compound & space group & system & method & remark & result \\
\hline
α-cristobalite SiO2(101) with 4.9 OCH3 per nm² & - & recoil ejection of H from the surface, 1.63 nm² slab at 0 K, outermost H with 1 bond to substrate C, launched at 4.96 eV along the outward normal, single run & r2SCAN molecular dynamics & - & magnetic moment within the H's atomic spheres (at 1.88 fs) 0.00 μB; magnetic moment within the H's atomic spheres (at 4.51 fs) 0.23 μB; magnetic moment within the H's atomic spheres (at 8.66 fs) 0.33 μB; magnetic moment within the H's atomic spheres (at 14.52 fs) 0.35 μB; magnetic moment within the H's atomic spheres (at 21.93 fs) 0.37 μB \\
dissociation of an isolated SnF(NH$_2$) molecule into Sn(NH$_2$) and F⁻ upon capture of a free electron & - & - & ωB97M-V//ωB97X-D3(BJ) & not checked against measurements & thermochemical threshold energy at 0 K 1.90 eV \\
amorphous InGaZnO4 (cooled at 3 K/ps) & - & O atom (neighbours Ga at 1.96 Å (which has 5 O), In at 2.16 Å (5 O), In at 2.19 Å (6 O), In at 2.21 Å (4 O); 2.52 Å from the defect) at an O vacancy holding one H (charge +1; as H on metal; the missing O was bonded to 3 Ga; nearest metals Ga at 1.6 Å, Ga at 2.1 Å, Ga at 2.7 Å, Ga at 2.8 Å and In at 3.3 Å) & DFT (r2SCAN) & such values missed their lab check; a learned potential made the glass; includes a lasting rearrangement of the glass; the sign means little, as η is near 1 & quadrupole coupling C_Q of ¹⁷O 1.84 MHz; field-gradient asymmetry η 0.99 \\
amorphous oxide with a metal composition of In:Ga:Zn = 1:1:2 & - & Zn atom (bonded to 4 O; 3.03 Å from the defect) at an O vacancy holding two H (charge +2; as one H on metal and a hydroxyl; the missing O was bonded to 2 In and 2 Zn; nearest metals Zn at 1.8 Å, In at 2.1 Å, In at 2.4 Å, Zn at 3.0 Å and Ga at 3.4 Å) & DFT (r2SCAN) & such values missed their lab check; a learned potential made the glass & quadrupole coupling C_Q of ⁶⁷Zn 31.0 MHz; field-gradient asymmetry η 0.27 \\
Si(111) with adsorbed H covering the rest of the surface & - & band of the bend of SiH bonded to three Si (4 modes per cell) at the reacting site before the step SiH2Cl2(g) → SiHCl2* + H* (at two neighbouring top atoms (bare Si and bare Si)), in-plane cell area of 1.2 nm² & r2SCAN+rVV10 & - & harmonic wavenumber (intensity-weighted mean) 628 cm-1; harmonic wavenumber with D in place of H 468 cm-1 \\
elementary step CH$_2$C(O)CHCHCHCH* + * → CH$_2$C(O)CHCCHCH* + H* on Rh(111) & - & - & harmonic transition-state theory on rev-vdW-DF2 & this method missed its lab check on barriers & log10 of the forward rate constant in s⁻¹ (200 °C) 9.4; log10 of the forward rate constant in s⁻¹ (300 °C) 10.1; log10 of the forward rate constant in s⁻¹ (400 °C) 10.5; log10 of the backward rate constant in s⁻¹ (300 °C, per site at unit coverages) 8.3 \\
amorphous Ga-Zn mixed oxide with a molar Ga-to-Zn ratio of 5:1 & - & Ga atom (bonded to 5 O; 2.61 Å from the defect) at an O vacancy holding two H (charge 0; as two H on metals; the missing O was bonded to 2 Ga and 2 Zn; nearest metals Zn at 1.8 Å, Ga at 2.0 Å, Ga at 2.1 Å, Zn at 2.3 Å and Ga at 3.3 Å) & DFT (r2SCAN) & not checked against measurements; a learned potential made the glass; with the core hole its sign may differ & initial-state Ga 1s binding-energy shift (relative to its element's mean in the defect-free film) -0.45 eV; initial-state Ga 1s binding-energy shift (relative to the same atom without the defect) -0.07 eV \\
formation of Ti(OH)$_3$(OC(O)(CH$_3$)) and Ti(OH)$_3$(NH$_2$) from Ti(OH)$_3$(NHTi(OH)$_3$) and CH$_3$COOH in water & - & 1 M undissociated species in pure water, implicit solvent only & DLPNO-CCSD(T)/CBS//B3LYP-D4 plus ωB97M-V/SMD solvation & checked against only a few measurements & Gibbs energy of reaction at 25 °C -61.9 kJ/mol \\
Cu(100) whose terrace holds 5.9 Cl atoms per nm² & - & etch step *CuCl + *Cl → CuCl2(g) (the Cu is an adatom, and takes Cl from the terrace), surface area of 1.01 nm² per cell & transition-state theory on r2SCAN+rVV10 & not checked against measurements; the products lie above the transition state & log10 of the rate constant of crossing the barrier in s⁻¹ (25 °C) 11.5; log10 of the rate constant of crossing the barrier in s⁻¹ (250 °C) 12.1 \\
SiH$_4$(a) → SiH$_3$(a) + H(a) on the Mo(110) surface with a preadsorbed silicon density of 10.7 atoms/nm² & - & in-plane cell area 1.12 nm² & optB88-vdW//rev-vdW-DF2 & the same calculation in rev-vdW-DF2 missed its lab check on clean surfaces' barriers & activation barrier from the adsorbed reactant 0.36 eV; reverse activation barrier from the separately adsorbed products 1.29 eV; energy of the transition state relative to the gas-phase reactant 0.06 eV \\
gaseous Nb(CH3)Br4 & - & - & ωB97X-D3(BJ) & - & dipole moment 1.15 D \\
the gas-phase reaction [Pb(NH2)2]2 → 2 Pb(NH2)2 & - & - & a collision-limit estimate on CCSD(T)//PBE0-D3(BJ) & not checked against measurements & log10 of an upper bound on the high-pressure rate constant in s⁻¹ (200 °C) 2.6; log10 of an upper bound on the high-pressure rate constant in s⁻¹ (300 °C) 5.7; log10 of an upper bound on the high-pressure rate constant in s⁻¹ (400 °C) 7.8 \\
amorphous HfO2 on amorphous SiO2 & - & O atom (bonded to 3 Hf at 2.02 to 2.40 Å; 3.8 Å from the defect's centre; 4.3 Å into the amorphous HfO2 from the interface) at a regular Hf atom (as a self-trapping site) (charge -1; spin moment 1 μB; 2.0 Å into the amorphous HfO2 from the interface) in a stack & hybrid DFT (HSE06) & one small model of the interface; includes a wider rearrangement of the stack & intrinsic-atomic-orbital (IAO) charge of O (ground state) -0.80 e \\
aqueous-phase ligand exchange [Pb(H$_2$O)$_6$]²⁺ + C$_6$H$_5$O$_7$³⁻ → [Pb(C$_6$H$_5$O$_7$)(H$_2$O)$_2$]⁻ + 4 H$_2$O & - & ligand, in any protonation state: citrate & ωB97M-V/SMD//B3LYP-D4 with 12 explicit outer waters & this method missed its lab check; the method's mean absolute error on like measurements is 1.8 log units & log10 of the binding constant at 25 °C 10.1; standard Gibbs energy of reaction at 25 °C -57.5 kJ/mol \\
Al$_{0.75}$Sc$_{0.25}$N (wurtzite), Mg content 4.17% and Zr content 4.17% of cation sites & - & σ = 0, single SQS configuration, Al$_{32}$Sc$_{12}$Zr$_2$Mg$_2$N$_{48}$ & hybrid DFT (HSE06) & not checked against measurements & lattice constant a 3.258 Å; lattice constant c 5.003 Å \\
molybdenum monophosphide & P$\bar{6}$m2, No. 187 & free-standing (0001) slab, 0.8 nm thick,, ordered array of 5.5 nitrogen adatoms per nm² on the upper face of 5 atomic layers ending in molybdenum on both sides & PBEsol on rescaled r2SCAN geometries & not checked against measurements & adsorption energy per N atom (against ½ N2, negative if bound, without zero-point energy) -2.30 eV \\
Br on Se's site in free-standing monolayer GaSe & - & - & r2SCAN+rVV10 & - & most stable charge with Fermi level in mid gap 1 e \\
gas-phase reaction HfCp2Cl2 + cyclo[NHSiH2NHSiH2] → Hf(cyclo[NSiH2NHSiH2])CpCl2 + CpH & - & second reactant: a molecular model of a silazane ring of two Si; surface modeled: silicon nitride & ωB97X-D3(BJ) & a structure keeps a stray imaginary mode & activation entropy at 298 K and 1 bar (from separated reactants, singlet path) -185.3 J/(mol K); zero-point contribution to the activation enthalpy (from separated reactants, singlet path) -9.0 kJ/mol \\
cyclo[C(C(CH)(CH$_3$))CHCHC(CH$_3$)(O)CHCH] adsorbate on the (10$\bar{1}$1) surface of ruthenium & - & - & r2SCAN+rVV10//rev-vdW-DF2 & the same calculation in rev-vdW-DF2 missed its lab check & formation energy (against CH4(g), H2O(g) and H2(g)) 7.84 eV \\
amorphous HfO$_2$ film surface with an areal OH density of 6.7/nm² & - & reaction OH* + tBuCOOH → O2CtBu* + H2O (tBuCOOH = pivalic acid), 1.19 nm² surface unit cell, gas-phase pressure of 10 Pa & transition-state theory on HSE06-D3(BJ)//r2SCAN+rVV10 & not checked against measurements; an upper limit; one patch of a glass that a learned potential made; other bonds change too; with estimated vibrations & Arrhenius activation energy of desorption of the gaseous product (250 °C) 1.10 eV; log10 of the rate constant of desorption of the gaseous product in s⁻¹ (250 °C) 5.5 \\
amorphous In-Zn mixed oxide with a molar In-to-Zn ratio of 1:2 & - & O atom (bonded to 1 In and 3 Zn at 1.94 to 2.14 Å) (the higher in coupling of 2 such), quenched sample no. 2, free of defects & r2SCAN with semicore states & such values missed their lab check; a learned potential made the glass & quadrupole coupling C_Q of ¹⁷O 3.14 MHz \\
amorphous Ga-Zn mixed oxide with a molar Ga-to-Zn ratio of 1:2 & - & O atom (bonded to 2 Ga and 1 Zn; 1.95 Å from the defect) at interstitial H (charge -1; as a hydroxyl; nearest metals Zn at 2.5 Å, Zn at 2.7 Å, Zn at 2.8 Å, Ga at 2.9 Å and Ga at 3.0 Å) & HSE06 on r2SCAN geometries & such values missed their lab check; a learned potential made the glass; it may ionize in a larger cell; metals trap two of the electrons, and in HSE06 such forms are almost never as stable as charge +1 & quadrupole coupling C_Q of ¹⁷O 3.74 MHz \\
beta-trisilicon tetranitride & - & complex formed by a Si vacancy defect and a substitutional O impurity at the N site (Vac$_{Si}$–O$_{N}$), charge -3, on the N site with 3 Si at 1.73 Å, atom: O with 2 Si at 1.62 to 1.63 Å, part of the defect & r2SCAN ΔSCF & such values missed their lab check & core-level O 1s binding-energy shift (relative to O on N's site at charge +1) -3.89 eV; initial-state part of the O 1s shift (relative to O on N's site at charge +1) -4.27 eV; final-state (screening) part of the O 1s shift (relative to O on N's site at charge +1) 0.38 eV \\
homogeneous gas-phase silylation step IrCl3 + SiH4 → Ir(SiH3)Cl2 + HCl & - & - & transition-state theory with Eckart tunneling on CCSD(T)//ωB97X-D3(BJ) & not checked against measurements; in ωB97M-V at 300 °C it's limited by collisions, so only an upper bound; a large T1 diagnostic; overstated, as the saddle lies below the reactants; strong spin-orbit coupling is left out; its basis overbinds saddles with such heavy atoms, so the barrier is probably too low & log10 of the rate constant in cm³ molecule⁻¹ s⁻¹ (100 °C, high-pressure limit) -9.4; log10 of the rate constant in cm³ molecule⁻¹ s⁻¹ (200 °C, high-pressure limit) -9.3; log10 of the rate constant in cm³ molecule⁻¹ s⁻¹ (300 °C, high-pressure limit) -9.4; log10 of the rate constant in cm³ molecule⁻¹ s⁻¹ (400 °C, high-pressure limit) -9.5 \\
amorphous oxide with a metal composition of In:Ga:Zn = 1:1:4 & - & Zn atom (with a share of the trapped electrons; neighbours O at 1.95, 2.00 and 2.06 Å; nearest metal In at 2.68 Å; 2.48 Å from the defect) at interstitial H (charge -1; as a hydroxyl; nearest metals Ga at 2.4 Å, Zn at 2.5 Å, Zn at 2.6 Å, Ga at 2.8 Å and Ga at 3.0 Å) & HSE06 on r2SCAN geometries & such values missed their lab check; a learned potential made the glass; it may ionize in a larger cell; metals trap two of the electrons, and in HSE06 such forms are almost never as stable as charge +1 & quadrupole coupling C_Q of ⁶⁷Zn 20.0 MHz; field-gradient asymmetry η 0.52 \\
4H-SiC(0001) surface with each topmost Si atom capped by one H atom & - & N atom (in N2, which has no bond to the surface; bonded to N; accepting an H bond from O; one of 2 alike) of reacted N2O (split into N2 (with no bond to the surface) and OH (with H from the slab, on Si)), surface coverage 1.02 nm⁻² & r2SCAN ΔSCF on r2SCAN+rVV10 geometries & other products may be lower; less sure, as electrons probably drifted into a level that the hole pulls down; a charge-transfer final state, so the main line may lie higher & core-level N 1s binding energy (from the vacuum level of the adsorbate-free surface, calibrated to one measured line) 407.43 eV \\
amorphous oxide with a metal composition of In:Ga:Zn = 2:1:1 & - & Ga atom (bonded to 4 O; 3.70 Å from the defect) at an O vacancy (charge 0; the missing O was bonded to 1 In, 1 Ga and 1 Zn; nearest metals Ga at 1.5 Å, In at 1.9 Å, Zn at 2.5 Å, Ga at 3.4 Å and Zn at 3.5 Å) & HSE06 on r2SCAN geometries & such values missed their lab check; a learned potential made the glass; the sign means little, as η is near 1 & quadrupole coupling C_Q of ⁷¹Ga -9.7 MHz \\
the gas-phase dissociation Zn(OH)(Me-amd)⁻ → Zn(Me-amd)⁻ (rearranged) + OH & - & Me-amd: N,N'-dimethylacetamidinato & ωB97M-V//ωB97X-D3(BJ) & not checked against measurements; the ion is at best metastable; a dipole-bound anion wouldn't show in this basis & dissociation energy at 0 K 2.61 eV \\
second transition state in the aqueous cleavage of the Si-O bond of Si(OH)3-OPO(OH)2 (a cluster model of phosphosilicate glass) by HF & - & 3 further explicit waters, etchant at 1 mol/L, associative path; at this point: Si-O breaks & B3LYP-D4/C-PCM & - & Si-O distance (bond to the leaving group) 2.303 Å; magnitude of the imaginary frequency 133 cm-1 \\
gallium(III) antimonide & F$\bar{4}$3m, No. 216 & intrinsic Frank partial, b = 1/3⟨111⟩, line direction ⟨110⟩, stacking fault on (111), lowest-energy core structure found, dislocation dipole array with core separation 18 Å & DFT (r2SCAN) & not checked against measurements; a split core, whose energy depends on the cell & core energy (core radius b, mean of the Ga and Sb cores) 0.506 eV/Å; line energy (core, elastic and stacking fault parts, mean of the Ga and Sb cores) 0.697 eV/Å \\
the aqueous cleavage of the Si-N bond of SiF3-NHSiH3 (a cluster model of silicon nitride) by water (helped by HF) & - & 3 further explicit waters, etchant at 1 mol/L, associative path & ωB97M-V/SMD//B3LYP-D4 & this method missed its lab check & Gibbs energy of the reactant complex relative to the separated reactants (25 °C) 30.3 kJ/mol; Gibbs energy of the first intermediate relative to the separated reactants (adduct, 25 °C) 22.8 kJ/mol; Gibbs energy of the second transition state relative to the separated reactants (4 H transfers, 25 °C) 26.6 kJ/mol; Gibbs energy of the second intermediate relative to the separated reactants (adduct, 25 °C) -9.9 kJ/mol; Gibbs energy of the product complex relative to the separated reactants (25 °C) -38.6 kJ/mol \\
gaseous GaF3(SMe2) & - & name: (dimethyl sulfide)trifluorogallium & ωB97X-D3(BJ) & - & zero-point energy 2.310 eV \\